- amorphous In-Zn oxide (In:Zn = 2:1), O atom (bonded to 3 In and 1 Zn; 2.67 Å from the defect) at an O vacancy (charge +2; the missing O was bonded to 3 In and 1 Zn; nearest metals Zn at 1.9 Å, In at 2.1 Å, In at 2.4 Å, In at 2.9 Å and In at 3.3 Å): r2SCAN meta-GGA (remark: such values missed their lab check; a learned potential made the glass; includes a lasting rearrangement of the glass) NQCC C_Q for ¹⁷O -1.93 MHz, quadrupole asymmetry parameter η 0.59
- amorphous Si3N4 surface with 4.3 NH2 and 4.3 NH groups per nm², surface N atom (bonded to 3 Si; 3.2 Å below the surface's top heavy atom): r2SCAN ΔSCF on r2SCAN+rVV10 geometries (remark: its lab check passed, but had no case like this; one small patch, and a learned potential made the glass; the surface is metastable, as it has a lower form) vacuum-referenced N 1s core-level binding energy calibrated against one experimental peak 400.43 eV
- bare (0001)-oriented α-Al2O3 substrate, reaction H2S → SH* + H* (dissociative adsorption), 1.37 nm² surface cell: transition-state theory on RPBE//r2SCAN+rVV10 (remark: r2SCAN+rVV10 missed its lab check on barriers) log10 of the rate constant in s⁻¹ from the adsorbed state at 100 °C 11.5, log10 of the rate constant in s⁻¹ from the adsorbed state at 200 °C 11.6, log10 of the rate constant in s⁻¹ from the adsorbed state at 300 °C 11.7, log10 of the rate constant in s⁻¹ from the adsorbed state at 400 °C 11.7
- wurtzite AlN containing 25 at.% antimony relative to total cations, 0 GPa, Al36Sb12N48 quasirandom supercell, single configuration: r2SCAN+rVV10 Al effective coordination number 4.0, mean bond distance of Al to its bonded neighbours 1.914 angstrom, Sb effective coordination number 3.2, mean bond distance of Sb to its bonded neighbours 2.131 angstrom, N effective coordination number 3.6, mean bond distance of N to its bonded neighbours 1.939 angstrom
- addition reaction MoOF4 + HCl → Mo(OH)ClF4 in the gas phase: transition-state theory with Eckart tunneling on PW6B95-D3(BJ)//ωB97X-D3(BJ) (remark: not checked against measurements; may be far slower at low pressure) log10(k∞/cm³ molecule⁻¹ s⁻¹) at 100 °C -28.1, log10(k∞/cm³ molecule⁻¹ s⁻¹) at 200 °C -25.0, log10(k∞/cm³ molecule⁻¹ s⁻¹) at 300 °C -22.9, log10(k∞/cm³ molecule⁻¹ s⁻¹) at 400 °C -21.4
- the gas-phase dissociative electron attachment e⁻ + HfCl3(O2CH) → HfCl3⁻ + O2CH: B2GP-PLYP-D3(BJ)//ωB97X-D3(BJ) (remark: not checked against measurements) Eth (thermochemical, 0 K) 4.51 eV
- interstitial hydrogen in amorphous indium gallium zinc oxide (In:Ga:Zn = 1:3:6), charge -1, hydroxyl O bonded to Zn at 1.92 and 2.05 Å, next O at 1.76 Å from H: r2SCAN meta-GGA (remark: a learned potential made the glass; this method's wavenumbers just missed their lab check) calculated harmonic O-H stretch frequency 3355 cm⁻¹, d_O-H 0.982 angstrom, Bader charge on H 0.60 e
- formation of RhCl2 and SiH3Cl from RhCl3 and SiH3 via gas-phase abstraction: ωB97X-D3(BJ) (remark: a ground state's spin is unsure) length of the reacting Rh–Cl bond in the first reactant 2.16 angstrom, Rh–Cl Mayer bond order in the first reactant (reacting bond) 1.09, Hirshfeld charge q_Rh in reactant 1 0.47 e
- gas-phase dissociative electron attachment e⁻ + Sn(NHMe)(NEtMe) → Sn(NEtMe)⁻ + NHMe: ωB97M-V//ωB97X-D3(BJ) (remark: not checked against measurements) Eth (thermochemical, 0 K) 2.25 eV
- gaseous RhOI⁺, quartet, cation of: iodooxorhodium: r2SCAN-D4//ωB97X-D3(BJ) (remark: the doublet is spin-contaminated, so the true gap may differ much; a ground state's spin is unsure) electronic energy of the doublet relative to the quartet 0.12 eV
- the aqueous oxidation of the Si-Si bond of SiH2(OH)-SiH3 (a cluster model of silicon) by HO2⁻, 3 further explicit waters, etchant at 1 mol/L, multistep oxidation: ωB97M-V/C-PCM//B3LYP-D4 (remark: this method missed its lab check) reactant-complex free energy at 25 °C, referenced to the free reactants -14.8 kJ/mol, Gibbs free energy of the first transition state (Si-O bond formation) relative to the separated reactants at 25 °C 9.7 kJ/mol, ΔG of the adduct intermediate with respect to the separate reactants at 25 °C -10.6 kJ/mol, free energy of the second transition state (Si–O bond forming, Si–Si and O–O bonds breaking, hydrogen transfer) with respect to the isolated reactants at 25 °C 9.1 kJ/mol, product-complex free energy at 25 °C, referenced to the free reactants -550.3 kJ/mol
- Al ad-cluster of 4 atoms on a freestanding MoS2 sheet one layer thick, lacking one in 16 of its top S atoms, best structure from the search, no reaction with the substrate: r2SCAN+rVV10 (remark: this method missed its lab check) energy per atom relative to the bulk metal 0.75 eV, E_bind per atom, free-atom reference (positive = stable) 2.99 eV
- amorphous TiO2 with 4.1 OH/nm², reaction HfCp2Me2 → Hf(C5H5)2Me* + Me* (HfCp2Me2 = bis(cyclopentadienyl)dimethylhafnium), 1.46 nm² supercell: optB88-vdW//r2SCAN+rVV10 (remark: not checked against measurements; one patch of a glass that a learned potential made) energy change of reaction from isolated reactants to adsorbed products -1.65 eV
- A15 V3Ir in Pm-3n, r2SCAN structure: r2SCAN+SOC + Boltzmann transport with a constant mean free path (remark: the same calculation in r2SCAN missed its lab check; the mean Hall coefficient's sign depends on the scattering that is assumed) ordinary Hall effect (OHE) coefficient at 295 K (weak field, negative for electrons) -0.457 ×10⁻¹⁰ m³/C
- amorphous InGaZnO4 (cooled at 3 K/ps), In atom (bonded to 6 O; to 5 O without the defect; 2.67 Å from the defect) at interstitial H (charge -1; as a hydroxyl; nearest metals Ga at 2.4 Å, Zn at 2.6 Å, Ga at 2.6 Å, In at 2.7 Å and In at 2.9 Å): r2SCAN meta-GGA (remark: not checked against measurements; a learned potential made the glass; metals trap two of the electrons, and in HSE06 such forms are almost never as stable as charge +1; includes a lasting rearrangement of the glass; without the cell's charged background, about 0.2 eV higher per unit of positive charge; with the core hole its sign may differ) In 1s XPS binding energy shift (initial-state approximation) referenced to the mean of all In sites in the defect-free film -0.26 eV, defect-induced initial-state shift in the In 1s binding energy of the same atom -0.29 eV
- free-standing HfO2 slab (parent phase: polar orthorhombic Pca21, orientation: (010), cation layers: 8), c as the polar axis, uptake of 2 H2O per surface in a 26 Å² cell: r2SCAN+rVV10 (remark: not checked against measurements) ΔE vs. bulk m-phase (P21/c) and free H2O at 0 K 16.3 meV per cation, energy of the uncleaved crystal above the bulk monoclinic phase (space group P21/c) 44.8 meV per cation
- reaction Mo((CH3)3CN)2(N(CH3)2)(NH2)* → Mo((CH3)3CN)2(N(CH3)2)(NH)* + H* on Mo/N-terminated β-Mo2N(001): harmonic transition-state theory on r2SCAN+rVV10//rev-vdW-DF2 (remark: the same calculation in rev-vdW-DF2 missed its lab check on barriers; the program warned about an electronic state) base-10 logarithm of the forward reaction rate constant in s⁻¹ at 200 °C -0.8, base-10 logarithm of the forward reaction rate constant in s⁻¹ at 300 °C 1.7, base-10 logarithm of the forward reaction rate constant in s⁻¹ at 400 °C 3.4, 300 °C reverse rate constant per site at unit coverages, log10(k/s⁻¹) 2.1
- substitutional Si on the Al site at the NiAl(110)/Ru(0001) coincidence interface, ground-state site, 1 solute atom / 0.93 nm², 8:15 surface-cell match, in-plane rotation 30°, strain in Ru -0.2% and -2.2%: r2SCAN meta-GGA (remark: an idealized interface, with no sites tried inside the Ru) solute-to-nearest-Ni distance for the Si solute 2.34 angstrom, solute-to-nearest-Ru distance for the Si solute 2.38 angstrom, solute-to-nearest-Al distance for the Si solute 2.74 angstrom, atoms-in-molecules (AIM) charge of the Si solute atom 0.35 e, Voronoi polyhedral volume of the Si solute atom 11.8 Å³
- gaseous SiMe3(OMe), name: methoxytrimethylsilane: ωB97M-V//ωB97X-D3(BJ) O 2p AO contribution to the ionized MO (vertical ionization) 46 %, C 2p AO contribution to the ionized MO (vertical ionization) 36 %, H 1s AO contribution to the ionized MO (vertical ionization) 10 %, root-mean-square (RMS) radius of the orbital from which the electron is removed in vertical ionization 1.9 angstrom
- product complex of the gas-phase ligand exchange Cu(iPr-amd) + AlH3 → CuH + AlH2(iPr-amd), singlet; iPr-amd: N,N'-diisopropylacetamidinate: ωB97X-D3(BJ) entropy difference ΔS vs. free reactants (298 K, 1 bar) -154.7 J/(mol K), length of the additional Cu-Al bond between the two reactants 2.51 angstrom, Cu–Al Mayer BO (additional inter-reactant bond) 0.36, length of the additional Cu-H bond between the two reactants 1.61 angstrom, Cu–H Mayer BO (additional inter-reactant bond) 0.35, length of the additional C-Al bond between the two reactants 2.33 angstrom
- the gas-phase reaction Si(NMe2)3(NiPr2) → Si(NMe2)3 + NiPr2: a collision-limit estimate on ωB97M-V//PBE0-D3(BJ) (remark: not checked against measurements) log₁₀ of the upper-bound high-pressure-limit rate coefficient in s⁻¹ at 200 °C -22.2, log₁₀ of the upper-bound high-pressure-limit rate coefficient in s⁻¹ at 300 °C -14.6, log₁₀ of the upper-bound high-pressure-limit rate coefficient in s⁻¹ at 400 °C -9.2
- antipolar orthorhombic Pbca ZrO2 with a magnesium cation fraction of 3.12% and a compensating oxygen-vacancy concentration of 1.56% of O sites, Zr31MgO63 SQS supercell, one configuration, matched to the polar phase's (001) plane at 0% biaxial strain, own lowest-energy orientation: DFT (PBEsol) (remark: not checked against measurements) shortest cell edge in the pseudocubic setting 5.029 angstrom, intermediate-length cell edge in the pseudocubic setting 5.049 angstrom, pseudocubic long-axis length 5.248 angstrom
- borophosphosilicate glass (Si28B6P4O75, B:P:Si = 3:2:14), one HF molecule: PBE0-D3(BJ) on r2SCAN+rVV10 geometries (remark: not checked against measurements; the glass is a bond-switching model; for the intact gas, which may also react with the glass) activation energy for permeation, from the gas phase to the top of the easiest path through the glass (median of 5 cells) 0.01 eV, activation energy for diffusion, from the most stable site to the top of the easiest path through the glass (median of 5 cells) 0.70 eV
- diamond cubic Si in Fd-3m, Ge on Si's site next to interstitial Fe, charge +1, spin 3/2, about Cs symmetry, nucleus: Si with 4 Si at 2.36 to 2.42 Å and 1 Fe at 2.71 Å, 2.71 Å from the atom with the most spin, mean of 2 alike: HSE06 hybrid DFT integrated spin magnetization in the atom's Voronoi volume 0.010 electrons, PAW-sphere s spin population of the atom 0.002 electrons, p-orbital spin population in the atom's PAW sphere 0.004 electrons, integrated d spin density inside the atomic PAW sphere 0.001 electrons
- Ge2O≡Si• center near the interface of HfO2/SiO2 with Si0.75Ge0.25(001) coherently strained to Si, 0.4 Å into the Si0.75Ge0.25 from interface 4, the lower (001) face of Si0.75Ge0.25 against SiO2, total charge 0, reaction: Si-H → H in one of that atom's back bonds: RPBE (remark: one path at one site in one model; the same calculation in HSE06 missed its lab check) forward energy barrier 1.67 eV, activation energy of the reverse reaction 0.08 eV, reaction energy 1.60 eV
- amorphous In-Ga oxide (In:Ga = 1:1), O atom (neighbours In at 2.08 Å (which has 5 O), In at 2.14 Å (6 O), In at 2.18 Å (6 O)), defect-free, quenched sample 1, 1 eV broadening, energy scale calibrated to ZnO's measured peak: LAK with a full core hole on r2SCAN geometries (remark: not checked against measurements; a learned potential made the glass) O K-edge XANES peak height (absolute cross section, peak 1 of 3) 0.75 Mb, absolute height of the 2nd of 3 peaks in the oxygen K-edge absorption spectrum 0.71 Mb, O K-edge XAS peak height (absolute cross section, 3rd of 3 peaks) 0.83 Mb
- wurtzite GaN with Zn on 12.5% of the cation sites and Zr on 12.5% of the cation sites, stress-free, one quasi-random Ga36Zn6Zr6N48 cell: HSE06 hybrid DFT (remark: not checked against measurements) cell parameter a 3.257 angstrom, lattice parameter c 5.203 angstrom
- strontium–palladium neutral-atom pair in isolation, b = 0 trajectory on the lowest electronic state found, as a function of relative translational energy: scalar-relativistic MP2 (remark: not checked against measurements) distance of closest approach at 3000 eV 0.4748 angstrom
- the gas-phase dissociation S(OH)(OEt)⁺ → S(OEt) + OH⁺: ωB97M-V//ωB97X-D3(BJ) (remark: not checked against measurements) dissociation energy at 0 K 7.86 eV
- ZrO2:Si (polar orthorhombic, Pca2_1) with Si on 3.12% of cation sites and 1.56% of O sites vacant, the vacancies uncompensated, unstressed, one Zr31SiO63 special quasi-random structure, single-domain, long axis labelled 1, positive 3 along the polarization relative to the fluorite parent phase: r2SCAN+rVV10 clamped-ion e33 0.62 C/m2, e33, ionic part -2.39 C/m2, frozen-ion elastic constant C33 422 GPa
- Ir_4/RuO2(110) (clean surface), unreacted on the surface: r2SCAN+rVV10 (remark: this method missed its lab check; the slab's magnetism may be an artefact) energy of the heaped or upright form less the flat-lying form 0.97 eV
- the gas-phase dissociative electron attachment e⁻ + CHFI2 → CHFI⁻ + I: CCSD(T)//ωB97X-D3(BJ) (remark: not checked against measurements) Eth (thermochemical, 0 K) 0.48 eV